{"formula": "MgZnO2", "sg": "P-3m1, No. 164", "case": "uniaxial strain ∥ [11-20]: +2.4%, transverse dimensions constant", "xc": "DFT-PBEsol", "hole mass (harmonic mean over directions) [m_e]": 1.200, "energy relative to the unstrained cell [meV/atom]": 4.967, "uniaxial stress, positive in tension [GPa]": 6.811}
{"formula": "LaIn3", "sg": "Pm-3m, No. 221", "xc": "DFT-r2SCAN", "bulk modulus [GPa]": 56}
{"formula": "Mg2ZnO3", "sg": "P-3m1, No. 164", "xc": "DFT-PBEsol", "remark": "without LO-TO splitting", "highest zone-center phonon [cm⁻¹]": 615}
{"formula": "InBAsSb", "sg": "R3m, No. 160", "xc": "DFT-PBE", "density of states within about 0.2 eV of the Fermi level [states/eV per atom]": 0.353, "mean Fermi velocity [10⁵ m/s]": 8.657}
{"formula": "InGaAlP3", "sg": "Cm, No. 8", "case": "(100) biaxial strain, ε = +0.8%", "xc": "r2SCAN+D3(BJ)", "computed smallest direct gap [eV]": 2.066}
{"formula": "WVO4", "sg": "Pmn21, No. 31", "xc": "BLYP", "magnetic moment [μB per atom]": 0.29}
{"formula": "MnFe2CoNi8", "sg": "P4/mmm, No. 123", "xc": "MEAM (force field)", "elastic constant C44 [GPa]": 102.8}
{"formula": "NaTlO", "sg": "P63mc", "xc": "PET-OMat-S (machine-learned potential)", "volume [Å³ per atom]": 21.2}